Relaxed structures from a DFT study of a neutral Pb atom on Ge's site in H-covered Ge(001)-2×1

They can include metastable forms and reference structures, such as a clean host or a free molecule. Learned potentials proposed many of the starting structures, and made any amorphous part.

A slab (Ge111H24Pb), relaxed in r2SCAN+rVV10 with the first 32 atoms held:
136
Lattice="11.3144 0 0 0 11.3144 0 0 0 32.5" pbc="T T F"
H 3.415 0.586 6
H 9.072 0.586 6
H 5.071 2.242 6
H 10.728 2.242 6
H 0.586 3.415 6
H 6.244 3.415 6
H 2.242 5.071 6
H 7.899 5.071 6
H 3.415 6.244 6
H 9.072 6.244 6
H 5.071 7.899 6
H 10.728 7.899 6
H 0.586 9.072 6
H 6.244 9.072 6
H 2.242 10.728 6
H 7.899 10.728 6
Ge 4.243 1.414 7
Ge 9.9 1.414 7
Ge 1.414 4.243 7
Ge 7.072 4.243 7
Ge 4.243 7.072 7
Ge 9.9 7.072 7
Ge 1.414 9.9 7
Ge 7.072 9.9 7
Ge 0 0 8.414
Ge 5.657 0 8.414
Ge 2.829 2.829 8.414
Ge 8.486 2.829 8.414
Ge 0 5.657 8.414
Ge 5.657 5.657 8.414
Ge 2.829 8.486 8.414
Ge 8.486 8.486 8.414
Ge 1.414 1.414 9.818
Ge 7.072 1.414 9.824
Ge 4.243 4.243 9.825
Ge 9.9 4.243 9.818
Ge 1.414 7.072 9.824
Ge 7.071 7.071 9.818
Ge 4.243 9.9 9.818
Ge 9.9 9.9 9.825
Ge 2.829 0 11.225
Ge 8.486 0 11.238
Ge 0 2.829 11.225
Ge 5.657 2.828 11.238
Ge 2.828 5.658 11.238
Ge 8.486 5.657 11.226
Ge 0 8.486 11.238
Ge 5.657 8.486 11.226
Ge 4.238 1.409 12.644
Ge 9.906 1.42 12.644
Ge 1.409 4.238 12.644
Ge 7.077 4.247 12.644
Ge 4.247 7.077 12.644
Ge 9.895 7.067 12.645
Ge 1.42 9.906 12.644
Ge 7.066 9.895 12.644
Ge 0.008 0.008 14.056
Ge 2.821 2.821 14.056
Ge 8.494 2.835 14.057
Ge 11.306 5.649 14.057
Ge 5.664 5.664 14.055
Ge 2.835 8.494 14.057
Ge 8.479 8.48 14.057
Ge 5.649 11.306 14.057
Ge 7.072 1.413 15.447
Ge 4.242 4.243 15.446
Ge 1.413 7.072 15.447
Ge 9.902 9.902 15.448
Ge 1.414 1.415 15.492
Ge 9.9 4.243 15.494
Ge 7.071 7.071 15.488
Ge 4.243 9.9 15.494
Ge 5.658 2.828 16.848
Ge 2.828 5.659 16.848
Ge 2.828 0.002 16.916
Ge 8.486 0 16.852
Ge 0.001 2.828 16.916
Ge 8.482 5.659 16.913
Ge 0 8.486 16.852
Ge 5.658 8.483 16.913
Ge 4.271 1.439 18.295
Ge 9.874 1.392 18.298
Ge 7.045 4.22 18.295
Ge 1.439 4.271 18.295
Ge 4.22 7.045 18.295
Ge 9.918 7.099 18.295
Ge 1.392 9.874 18.298
Ge 7.098 9.918 18.295
Ge 5.692 0.026 19.703
Ge 8.454 2.806 19.71
Ge 2.869 2.869 19.706
Ge 5.623 5.624 19.712
Ge 0.025 5.693 19.703
Ge 2.806 8.454 19.71
Ge 8.513 8.514 19.72
Ge 11.278 11.278 19.707
Ge 1.418 1.418 21.004
Ge 9.893 4.257 21.032
Ge 7.064 7.065 21.039
Ge 4.257 9.894 21.032
Ge 7.074 1.411 21.203
Ge 4.247 4.247 21.229
Ge 1.411 7.074 21.203
Ge 9.897 9.897 21.224
Ge 2.828 0.004 22.375
Ge 0.004 2.828 22.375
Ge 8.474 5.66 22.425
Ge 5.66 8.474 22.425
Ge 8.482 0.007 22.667
Ge 5.659 2.808 22.665
Ge 2.808 5.659 22.664
Ge 0.007 8.482 22.667
Ge 4.155 1.326 23.946
Ge 10.006 1.483 23.936
Ge 1.326 4.155 23.946
Ge 1.483 10.007 23.936
Ge 7.196 4.238 23.959
Ge 9.832 6.998 23.969
Ge 4.238 7.196 23.959
Ge 6.997 9.832 23.969
Ge 0.536 0.536 25.205
Ge 2.298 2.299 25.207
Ge 9.061 3.319 25.21
Ge 10.788 5.118 25.217
Ge 3.319 9.061 25.21
Ge 5.117 10.789 25.217
Ge 8.095 8.095 25.286
Pb 6.166 6.166 25.498
H 0.149 0.149 26.642
H 2.679 2.68 26.647
H 8.672 2.938 26.648
H 2.938 8.672 26.648
H 11.177 5.483 26.66
H 8.599 8.599 26.651
H 5.483 11.177 26.66
H 5.727 5.727 27.167

A slab (Ge111H24Pb), relaxed in r2SCAN+rVV10 with the first 32 atoms held:
136
Lattice="11.3144 0 0 0 11.3144 0 0 0 32.5" pbc="T T F"
H 3.415 0.586 6
H 9.072 0.586 6
H 5.071 2.242 6
H 10.728 2.242 6
H 0.586 3.415 6
H 6.244 3.415 6
H 2.242 5.071 6
H 7.899 5.071 6
H 3.415 6.244 6
H 9.072 6.244 6
H 5.071 7.899 6
H 10.728 7.899 6
H 0.586 9.072 6
H 6.244 9.072 6
H 2.242 10.728 6
H 7.899 10.728 6
Ge 4.243 1.414 7
Ge 9.9 1.414 7
Ge 1.414 4.243 7
Ge 7.072 4.243 7
Ge 4.243 7.072 7
Ge 9.9 7.072 7
Ge 1.414 9.9 7
Ge 7.072 9.9 7
Ge 0 0 8.414
Ge 5.657 0 8.414
Ge 2.829 2.829 8.414
Ge 8.486 2.829 8.414
Ge 0 5.657 8.414
Ge 5.657 5.657 8.414
Ge 2.829 8.486 8.414
Ge 8.486 8.486 8.414
Ge 1.414 1.415 9.818
Ge 7.071 1.414 9.824
Ge 4.243 4.243 9.824
Ge 9.9 4.243 9.818
Ge 1.414 7.072 9.825
Ge 7.072 7.072 9.818
Ge 4.243 9.9 9.818
Ge 9.9 9.9 9.825
Ge 2.828 0 11.224
Ge 8.485 0.001 11.239
Ge 0 2.829 11.226
Ge 5.656 2.828 11.237
Ge 2.829 5.657 11.239
Ge 8.486 5.658 11.225
Ge -0.001 8.486 11.238
Ge 5.657 8.486 11.226
Ge 4.236 1.408 12.644
Ge 9.905 1.421 12.645
Ge 1.409 4.238 12.645
Ge 7.076 4.248 12.641
Ge 4.249 7.077 12.645
Ge 9.894 7.067 12.646
Ge 1.419 9.906 12.643
Ge 7.066 9.895 12.645
Ge 0.008 0.007 14.056
Ge 2.82 2.82 14.057
Ge 8.491 2.838 14.055
Ge 5.666 5.663 14.055
Ge 11.307 5.65 14.058
Ge 2.835 8.494 14.056
Ge 8.478 8.479 14.058
Ge 5.647 11.306 14.057
Ge 7.07 1.416 15.443
Ge 4.243 4.242 15.443
Ge 1.415 7.073 15.448
Ge 9.901 9.901 15.448
Ge 1.412 1.413 15.494
Ge 9.897 4.245 15.492
Ge 7.073 7.069 15.492
Ge 4.241 9.899 15.494
Ge 8.482 0.002 16.846
Ge 5.66 2.832 16.848
Ge 2.829 5.654 16.846
Ge 2.828 0 16.918
Ge 11.306 2.826 16.913
Ge 8.492 5.664 16.921
Ge 0.001 8.488 16.853
Ge 5.654 8.478 16.913
Ge 4.27 1.442 18.292
Ge 9.865 1.39 18.299
Ge 7.05 4.222 18.294
Ge 1.429 4.27 18.285
Ge 4.218 7.038 18.299
Ge 9.931 7.104 18.308
Ge 1.389 9.875 18.302
Ge 7.098 9.916 18.285
Ge 5.693 0.022 19.691
Ge 8.454 2.809 19.715
Ge 2.85 2.865 19.691
Ge 5.637 5.626 19.715
Ge 0.04 5.69 19.718
Ge 2.795 8.443 19.71
Ge 8.518 8.526 19.718
Ge 11.271 11.281 19.71
Ge 1.405 1.42 21.011
Ge 9.898 4.26 21.04
Ge 7.087 7.07 21.04
Ge 4.247 9.892 21.011
Ge 7.075 1.4 21.198
Ge 4.228 4.247 21.198
Ge 1.42 7.07 21.238
Ge 9.898 9.907 21.238
Ge 0.016 2.849 22.393
Ge 8.487 5.659 22.429
Ge 5.677 8.502 22.393
Ge 2.785 11.272 22.361
Ge 5.546 2.718 22.602
Ge 8.493 0.034 22.688
Ge 2.862 5.665 22.688
Ge 11.301 8.473 22.691
Ge 4.098 1.27 23.92
Ge 1.48 9.967 23.95
Ge 10.032 1.504 23.967
Ge 1.365 4.168 23.956
Ge 9.812 6.984 23.983
Ge 4.332 7.204 23.967
Ge 6.996 9.851 23.956
Pb 7.056 4.227 24.215
Ge 0.549 0.509 25.209
Ge 2.296 2.283 25.208
Ge 3.337 9.035 25.209
Ge 5.111 10.783 25.208
Ge 10.868 5.164 25.253
Ge 7.993 8.04 25.253
Ge 9.24 3.295 25.416
Ge 6.123 6.412 25.416
H 0.153 0.136 26.647
H 2.718 2.645 26.643
H 2.965 8.639 26.647
H 5.473 11.204 26.643
H 11.31 5.595 26.663
H 8.423 8.481 26.663
H 9.055 2.842 26.875
H 5.67 6.227 26.875

A slab (Ge111H24Pb), relaxed in r2SCAN+rVV10 with the first 32 atoms held:
136
Lattice="11.3144 0 0 0 11.3144 0 0 0 32.5" pbc="T T F"
H 3.415 0.586 6
H 9.072 0.586 6
H 5.071 2.242 6
H 10.728 2.242 6
H 0.586 3.415 6
H 6.244 3.415 6
H 2.242 5.071 6
H 7.899 5.071 6
H 3.415 6.244 6
H 9.072 6.244 6
H 5.071 7.899 6
H 10.728 7.899 6
H 0.586 9.072 6
H 6.244 9.072 6
H 2.242 10.728 6
H 7.899 10.728 6
Ge 4.243 1.414 7
Ge 9.9 1.414 7
Ge 1.414 4.243 7
Ge 7.072 4.243 7
Ge 4.243 7.072 7
Ge 9.9 7.072 7
Ge 1.414 9.9 7
Ge 7.072 9.9 7
Ge 0 0 8.414
Ge 5.657 0 8.414
Ge 2.829 2.829 8.414
Ge 8.486 2.829 8.414
Ge 0 5.657 8.414
Ge 5.657 5.657 8.414
Ge 2.829 8.486 8.414
Ge 8.486 8.486 8.414
Ge 1.414 1.414 9.819
Ge 7.072 1.413 9.823
Ge 4.242 4.244 9.823
Ge 9.9 4.243 9.819
Ge 1.414 7.071 9.824
Ge 7.071 7.072 9.819
Ge 4.243 9.9 9.819
Ge 9.9 9.9 9.824
Ge 2.829 0 11.227
Ge 8.486 0 11.239
Ge 0 2.829 11.227
Ge 5.657 2.829 11.232
Ge 2.828 5.657 11.239
Ge 8.485 5.657 11.227
Ge 0 8.486 11.236
Ge 5.657 8.486 11.227
Ge 4.241 1.413 12.64
Ge 9.905 1.419 12.646
Ge 1.409 4.238 12.646
Ge 7.073 4.245 12.64
Ge 4.247 7.077 12.646
Ge 9.896 7.068 12.644
Ge 1.418 9.904 12.643
Ge 7.067 9.895 12.646
Ge 0.007 0.005 14.058
Ge 2.826 2.822 14.055
Ge 8.488 2.835 14.055
Ge 5.664 5.66 14.055
Ge 11.307 5.652 14.058
Ge 2.833 8.493 14.058
Ge 8.48 8.478 14.058
Ge 5.65 11.312 14.055
Ge 1.421 1.412 15.486
Ge 7.073 1.412 15.452
Ge 4.241 4.245 15.452
Ge 9.893 4.245 15.486
Ge 1.413 7.072 15.453
Ge 7.074 7.065 15.486
Ge 4.24 9.907 15.486
Ge 9.901 9.899 15.453
Ge 0 2.829 16.892
Ge 5.657 2.829 16.853
Ge 2.826 5.66 16.86
Ge 8.488 5.659 16.92
Ge 0 8.486 16.86
Ge 5.657 8.486 16.892
Ge 2.826 11.313 16.92
Ge 8.488 11.312 16.86
Ge 4.267 1.439 18.298
Ge 9.898 1.392 18.287
Ge 7.047 4.219 18.298
Ge 1.416 4.265 18.287
Ge 4.22 7.07 18.287
Ge 9.925 7.097 18.31
Ge 1.389 9.875 18.31
Ge 7.093 9.902 18.287
Ge 5.685 0.005 19.691
Ge 8.481 2.801 19.691
Ge 2.833 2.857 19.691
Ge 0.03 5.689 19.728
Ge 5.629 5.653 19.691
Ge 2.797 8.456 19.728
Ge 8.517 8.516 19.728
Ge 11.284 11.283 19.728
Ge 7.151 1.335 21.135
Ge 1.42 1.41 21.051
Ge 9.894 4.247 21.051
Ge 4.163 4.323 21.135
Ge 7.075 7.066 21.051
Ge 4.239 9.906 21.051
Ge 1.407 7.078 21.243
Ge 9.907 9.894 21.243
Ge 0 2.829 22.411
Ge 8.506 5.677 22.444
Ge 5.657 8.486 22.411
Ge 2.809 11.295 22.444
Ge 2.824 5.662 22.683
Ge 0 8.486 22.687
Ge 8.49 11.31 22.683
Pb 5.657 2.829 22.761
Ge 9.962 1.518 23.972
Ge 1.353 4.14 23.972
Ge 9.842 7.014 23.988
Ge 4.347 7.133 23.972
Ge 6.968 9.839 23.972
Ge 1.472 9.958 23.988
Ge 4.05 1.222 24.137
Ge 7.264 4.436 24.137
Ge 0.453 0.487 25.247
Ge 10.861 5.17 25.247
Ge 7.998 8.033 25.247
Ge 3.316 8.939 25.247
Ge 2.197 2.258 25.311
Ge 9.117 3.4 25.312
Ge 6.228 6.289 25.312
Ge 5.086 10.683 25.311
H 0.034 0.085 26.671
H 11.28 5.573 26.671
H 2.913 8.52 26.671
H 8.401 8.452 26.671
H 2.537 2.663 26.755
H 8.778 2.995 26.756
H 5.823 5.949 26.756
H 5.491 11.023 26.756

A slab (Ge111H24Pb), relaxed in r2SCAN+rVV10 with the first 32 atoms held:
136
Lattice="11.3144 0 0 0 11.3144 0 0 0 32.5" pbc="T T F"
H 3.415 0.586 6
H 9.072 0.586 6
H 5.071 2.242 6
H 10.728 2.242 6
H 0.586 3.415 6
H 6.244 3.415 6
H 2.242 5.071 6
H 7.899 5.071 6
H 3.415 6.244 6
H 9.072 6.244 6
H 5.071 7.899 6
H 10.728 7.899 6
H 0.586 9.072 6
H 6.244 9.072 6
H 2.242 10.728 6
H 7.899 10.728 6
Ge 4.243 1.414 7
Ge 9.9 1.414 7
Ge 1.414 4.243 7
Ge 7.072 4.243 7
Ge 4.243 7.072 7
Ge 9.9 7.072 7
Ge 1.414 9.9 7
Ge 7.072 9.9 7
Ge 0 0 8.414
Ge 5.657 0 8.414
Ge 2.829 2.829 8.414
Ge 8.486 2.829 8.414
Ge 0 5.657 8.414
Ge 5.657 5.657 8.414
Ge 2.829 8.486 8.414
Ge 8.486 8.486 8.414
Ge 1.414 1.414 9.817
Ge 7.072 1.414 9.826
Ge 4.243 4.243 9.826
Ge 9.902 4.242 9.816
Ge 1.414 7.071 9.826
Ge 7.07 7.073 9.816
Ge 4.243 9.9 9.817
Ge 9.9 9.9 9.826
Ge 2.828 0 11.223
Ge 8.486 0 11.241
Ge 0.001 2.828 11.226
Ge 5.658 2.829 11.24
Ge 2.828 5.657 11.241
Ge 8.486 5.657 11.217
Ge 0 8.485 11.24
Ge 5.656 8.487 11.226
Ge 4.236 1.407 12.643
Ge 9.907 1.42 12.647
Ge 1.409 4.236 12.647
Ge 7.081 4.253 12.639
Ge 4.248 7.079 12.646
Ge 9.89 7.062 12.639
Ge 1.421 9.907 12.643
Ge 7.064 9.895 12.646
Ge 0.011 0.007 14.059
Ge 2.822 2.818 14.059
Ge 8.496 2.843 14.054
Ge 11.3 5.647 14.054
Ge 5.671 5.668 14.054
Ge 2.836 8.497 14.059
Ge 8.475 8.472 14.054
Ge 5.646 11.308 14.059
Ge 7.07 1.424 15.437
Ge 4.253 4.241 15.437
Ge 1.404 7.073 15.437
Ge 9.902 9.89 15.437
Ge 1.415 1.413 15.501
Ge 9.902 4.241 15.502
Ge 7.069 7.074 15.502
Ge 4.242 9.901 15.5
Ge 8.486 0 16.819
Ge 2.828 5.657 16.819
Ge 2.829 0 16.93
Ge 0.004 2.825 16.93
Ge 5.66 2.832 16.854
Ge 8.486 5.657 16.924
Ge 5.653 8.49 16.929
Ge 11.311 8.483 16.853
Ge 4.273 1.445 18.305
Ge 9.871 1.361 18.285
Ge 7.048 4.219 18.307
Ge 1.468 4.272 18.285
Ge 4.189 7.042 18.284
Ge 9.924 7.095 18.307
Ge 1.384 9.869 18.305
Ge 7.1 9.954 18.285
Ge 5.696 0.045 19.725
Ge 8.452 2.762 19.695
Ge 2.874 2.867 19.725
Ge 5.591 5.624 19.695
Ge 0.067 5.691 19.695
Ge 2.783 8.447 19.724
Ge 8.519 8.552 19.695
Ge 11.276 11.269 19.725
Ge 9.998 4.144 20.939
Ge 6.973 7.17 20.939
Ge 1.428 1.4 21.022
Ge 4.229 9.914 21.022
Ge 7.075 1.423 21.256
Ge 4.251 4.246 21.256
Ge 1.406 7.068 21.256
Ge 9.897 9.892 21.256
Ge 2.829 0 22.39
Ge 0.031 2.798 22.401
Pb 8.486 5.657 22.445
Ge 5.627 8.517 22.401
Ge 8.486 0 22.705
Ge 5.648 2.82 22.734
Ge 2.829 5.657 22.705
Ge 0.009 8.496 22.734
Ge 4.142 1.313 23.964
Ge 9.989 1.503 23.975
Ge 1.326 4.154 23.975
Ge 4.331 7.16 23.975
Ge 6.983 9.811 23.975
Ge 1.515 10.001 23.965
Ge 7.062 4.234 24.187
Ge 9.909 7.081 24.187
Ge 0.536 0.534 25.231
Ge 2.296 2.293 25.231
Ge 3.361 9.021 25.232
Ge 5.122 10.782 25.231
Ge 9.038 3.329 25.311
Ge 10.815 5.105 25.312
Ge 6.158 6.21 25.311
Ge 7.934 7.986 25.311
H 0.156 0.144 26.67
H 2.685 2.673 26.67
H 2.972 8.64 26.67
H 5.504 11.172 26.669
H 8.79 2.883 26.765
H 11.26 5.353 26.765
H 5.712 5.961 26.765
H 8.182 8.432 26.765

A slab (Ge111H24Pb), relaxed in r2SCAN+rVV10 with the first 32 atoms held:
136
Lattice="11.3144 0 0 0 11.3144 0 0 0 32.5" pbc="T T F"
H 3.415 0.586 6
H 9.072 0.586 6
H 5.071 2.242 6
H 10.728 2.242 6
H 0.586 3.415 6
H 6.244 3.415 6
H 2.242 5.071 6
H 7.899 5.071 6
H 3.415 6.244 6
H 9.072 6.244 6
H 5.071 7.899 6
H 10.728 7.899 6
H 0.586 9.072 6
H 6.244 9.072 6
H 2.242 10.728 6
H 7.899 10.728 6
Ge 4.243 1.414 7
Ge 9.9 1.414 7
Ge 1.414 4.243 7
Ge 7.072 4.243 7
Ge 4.243 7.072 7
Ge 9.9 7.072 7
Ge 1.414 9.9 7
Ge 7.072 9.9 7
Ge 0 0 8.414
Ge 5.657 0 8.414
Ge 2.829 2.829 8.414
Ge 8.486 2.829 8.414
Ge 0 5.657 8.414
Ge 5.657 5.657 8.414
Ge 2.829 8.486 8.414
Ge 8.486 8.486 8.414
Ge 1.414 1.414 9.818
Ge 7.072 1.414 9.825
Ge 4.243 4.243 9.819
Ge 9.9 4.243 9.819
Ge 1.415 7.071 9.825
Ge 7.072 7.072 9.818
Ge 4.243 9.9 9.819
Ge 9.9 9.9 9.823
Ge 2.828 0 11.228
Ge 8.487 -0.001 11.237
Ge 0 2.828 11.228
Ge 5.654 2.832 11.234
Ge 2.832 5.654 11.234
Ge 8.486 5.658 11.228
Ge 0 8.487 11.237
Ge 5.658 8.486 11.228
Ge 4.237 1.415 12.642
Ge 9.905 1.417 12.646
Ge 1.415 4.236 12.642
Ge 7.072 4.249 12.642
Ge 4.25 7.071 12.642
Ge 9.896 7.068 12.646
Ge 1.418 9.904 12.646
Ge 7.069 9.895 12.646
Ge 5.652 0.002 14.05
Ge 8.485 2.834 14.05
Ge 2.835 8.484 14.05
Ge 0.007 0.006 14.062
Ge 2.82 2.819 14.063
Ge 0.002 5.651 14.05
Ge 5.667 5.666 14.063
Ge 8.481 8.48 14.062
Ge 1.412 1.411 15.501
Ge 7.072 1.414 15.454
Ge 4.244 4.243 15.453
Ge 9.901 4.243 15.466
Ge 1.416 7.071 15.454
Ge 7.075 7.074 15.501
Ge 4.244 9.9 15.466
Ge 9.901 9.9 15.459
Ge 8.485 0.001 16.864
Ge 5.657 2.829 16.859
Ge 11.289 2.829 16.902
Ge 2.83 5.656 16.86
Ge 8.513 5.657 16.903
Ge 0.002 8.484 16.864
Ge 5.658 8.512 16.902
Ge 2.83 11.287 16.903
Ge 4.268 1.404 18.277
Ge 9.873 1.388 18.316
Ge 7.082 4.219 18.277
Ge 1.405 4.266 18.278
Ge 4.22 7.082 18.277
Ge 9.929 7.097 18.316
Ge 1.389 9.872 18.316
Ge 7.098 9.928 18.316
Ge 2.768 2.767 19.622
Ge 5.719 5.719 19.621
Ge 5.692 0.035 19.736
Ge 8.45 2.795 19.736
Ge 0.036 5.69 19.736
Ge 2.796 8.45 19.736
Ge 8.534 8.533 19.738
Ge 11.268 11.267 19.738
Ge 9.901 4.243 21.047
Ge 4.243 9.9 21.047
Ge 1.392 1.391 21.053
Ge 7.096 7.095 21.053
Ge 7.097 1.389 21.262
Pb 4.244 4.244 21.259
Ge 1.39 7.096 21.262
Ge 9.901 9.9 21.258
Ge 2.841 0.003 22.427
Ge 0.003 2.84 22.427
Ge 8.483 5.644 22.427
Ge 5.645 8.482 22.427
Ge 11.302 8.499 22.718
Ge 8.499 11.301 22.718
Ge 5.756 2.73 22.827
Ge 2.73 5.756 22.828
Ge 4.169 1.299 24.034
Ge 9.988 1.51 23.997
Ge 1.3 4.168 24.034
Ge 7.187 4.317 24.034
Ge 9.813 6.976 23.996
Ge 4.317 7.187 24.034
Ge 6.976 9.812 23.996
Ge 1.51 9.988 23.997
Ge 0.537 0.537 25.249
Ge 7.948 7.948 25.248
Ge 2.302 2.301 25.262
Ge 9.033 3.357 25.299
Ge 10.767 5.128 25.299
Ge 6.184 6.183 25.262
Ge 3.358 9.033 25.299
Ge 5.128 10.767 25.299
H 0.156 0.156 26.69
H 2.675 2.674 26.708
H 8.649 2.945 26.73
H 11.153 5.54 26.729
H 5.811 5.811 26.708
H 8.33 8.329 26.689
H 2.946 8.65 26.73
H 5.541 11.153 26.729

A slab (Ge111H24Pb), relaxed in r2SCAN+rVV10 with the first 32 atoms held:
136
Lattice="11.3144 0 0 0 11.3144 0 0 0 32.5" pbc="T T F"
H 3.415 0.586 6
H 9.072 0.586 6
H 5.071 2.242 6
H 10.728 2.242 6
H 0.586 3.415 6
H 6.244 3.415 6
H 2.242 5.071 6
H 7.899 5.071 6
H 3.415 6.244 6
H 9.072 6.244 6
H 5.071 7.899 6
H 10.728 7.899 6
H 0.586 9.072 6
H 6.244 9.072 6
H 2.242 10.728 6
H 7.899 10.728 6
Ge 4.243 1.414 7
Ge 9.9 1.414 7
Ge 1.414 4.243 7
Ge 7.072 4.243 7
Ge 4.243 7.072 7
Ge 9.9 7.072 7
Ge 1.414 9.9 7
Ge 7.072 9.9 7
Ge 0 0 8.414
Ge 5.657 0 8.414
Ge 2.829 2.829 8.414
Ge 8.486 2.829 8.414
Ge 0 5.657 8.414
Ge 5.657 5.657 8.414
Ge 2.829 8.486 8.414
Ge 8.486 8.486 8.414
Ge 1.415 1.414 9.816
Ge 7.072 1.414 9.827
Ge 4.243 4.242 9.826
Ge 9.9 4.243 9.818
Ge 1.415 7.071 9.826
Ge 7.072 7.071 9.812
Ge 4.243 9.9 9.818
Ge 9.901 9.9 9.826
Ge 2.828 0.001 11.224
Ge 8.487 0.001 11.242
Ge 0.001 2.828 11.224
Ge 5.657 2.828 11.242
Ge 2.828 5.656 11.242
Ge 8.483 5.66 11.22
Ge 0.001 8.487 11.242
Ge 5.66 8.483 11.22
Ge 4.235 1.406 12.647
Ge 9.909 1.422 12.647
Ge 1.407 4.234 12.647
Ge 7.077 4.254 12.642
Ge 4.255 7.076 12.641
Ge 9.889 7.066 12.642
Ge 1.422 9.908 12.647
Ge 7.067 9.888 12.641
Ge 0.011 0.01 14.063
Ge 2.819 2.818 14.063
Ge 8.497 2.847 14.051
Ge 11.295 5.646 14.052
Ge 5.665 5.664 14.062
Ge 2.848 8.496 14.051
Ge 8.479 8.479 14.062
Ge 5.647 11.295 14.051
Ge 7.072 1.413 15.416
Ge 1.415 7.071 15.416
Ge 1.415 1.414 15.508
Ge 4.242 4.241 15.451
Ge 9.898 4.245 15.507
Ge 7.072 7.071 15.5
Ge 4.246 9.897 15.506
Ge 9.903 9.902 15.451
Ge 8.485 0.024 16.832
Ge 5.659 2.804 16.832
Ge 2.805 5.658 16.832
Ge 0.025 8.485 16.832
Ge -0.001 2.83 16.933
Ge 8.482 5.662 16.934
Ge 5.662 8.481 16.934
Ge 2.831 11.312 16.933
Ge 4.274 1.44 18.312
Ge 9.87 1.388 18.312
Ge 7.039 4.183 18.282
Ge 1.441 4.273 18.312
Ge 4.184 7.039 18.282
Ge 9.961 7.104 18.282
Ge 1.389 9.87 18.312
Ge 7.104 9.96 18.282
Ge 5.509 5.509 19.637
Ge 8.634 8.634 19.637
Ge 5.696 0.036 19.733
Ge 8.447 2.793 19.733
Ge 2.853 2.852 19.732
Ge 0.036 5.696 19.733
Ge 2.793 8.447 19.733
Ge 11.291 11.291 19.732
Ge 1.415 1.414 21.04
Ge 9.929 4.214 21.042
Pb 7.073 7.07 21.036
Ge 4.215 9.928 21.042
Ge 7.072 1.414 21.254
Ge 4.214 4.214 21.265
Ge 1.415 7.072 21.254
Ge 9.93 9.929 21.265
Ge 2.815 0.014 22.414
Ge 0.014 2.814 22.414
Ge 8.591 5.553 22.523
Ge 5.555 8.589 22.522
Ge 8.478 0.004 22.721
Ge 5.666 2.824 22.72
Ge 2.825 5.665 22.721
Ge 0.005 8.478 22.721
Ge 4.155 1.324 23.989
Ge 9.989 1.504 23.989
Ge 1.325 4.154 23.989
Ge 7.172 4.289 24.049
Ge 9.855 6.972 24.049
Ge 4.29 7.171 24.049
Ge 6.972 9.854 24.049
Ge 1.505 9.989 23.989
Ge 0.533 0.533 25.244
Ge 2.297 2.296 25.244
Ge 6.191 6.19 25.247
Ge 7.953 7.952 25.247
Ge 9.039 3.334 25.312
Ge 10.809 5.104 25.312
Ge 3.335 9.039 25.312
Ge 5.105 10.808 25.312
H 0.151 0.15 26.684
H 2.68 2.679 26.684
H 5.825 5.824 26.696
H 8.319 8.319 26.696
H 8.711 2.905 26.753
H 11.238 5.432 26.753
H 2.906 8.71 26.753
H 5.434 11.237 26.753
